Formula  Case  Theory  Remark  Segregation energy relative to a substitutional site in bulk CuAl₂ (negative = favorable segregation) [eV]
Co occupying an Al site at the coincidence-site-lattice Σ5 (310)[001] symmetric tilt boundary in θ-CuAl₂  X_Al substitutional at the GB, distance to GB plane 2.3 Å, one X atom per 0.91 nm²  r2SCAN  not checked against measurements  -0.28